Crystal & Symmetry & Case & Functional & Result \\
\hline
Ge2 Si2 Ti3 W1 & Pm, no. 6 & - & PBEsol & cell parameter a 4.904 Å; unit-cell parameter b 2.996 Å; lattice constant c 8.188 Å; mass density 7.301 g/cm³; average nearest-neighbor distance ⟨d$_{NN}$⟩ 2.618 Å; ∠(a, c) of the conventional cell 90.00 ° \\
ordered Cd$_{0.5}$Zn$_{0.5}$O & R3m, no. 160 & - & PBE & cell parameter a 3.428 Å; lattice constant c 17.23 Å; mass density 5.962 g/cm³; average nearest-neighbor distance ⟨d$_{NN}$⟩ 2.049 Å; shortest Zn nearest-neighbour distance 1.967 Å; maximum first-shell bond length around zinc 2.069 Å \\
Pt3 Sn2 Zn3 & Pmm2, no. 25 & +2% biaxial strain in the (010) plane & PBEsol & cell parameter a 4.169 Å; unit-cell parameter b 5.602 Å; lattice constant c 5.859 Å; mass density 12.37 g/cm³; average nearest-neighbor distance ⟨d$_{NN}$⟩ 2.641 Å; shortest Sn nearest-neighbour distance 2.801 Å \\
C1 N3 Ti4 & C2/m, no. 12 & - & PBEsol & cell parameter a 9.920 Å; unit-cell parameter b 2.987 Å; lattice constant c 5.174 Å; mass density 5.400 g/cm³; average nearest-neighbor distance ⟨d$_{NN}$⟩ 2.105 Å; ∠(a, c) of the conventional cell 100.0 ° \\